How well do first-principles methods describe L21 MnPd2In?

### Lattice constant a
| source | value | notes |
|---|---|---|
| experiment | 6.373 Å | L2_1 |
| DFT (PBEsol) | 6.308 Å | calculated |
| r2SCAN meta-GGA | 6.376 Å | calculated |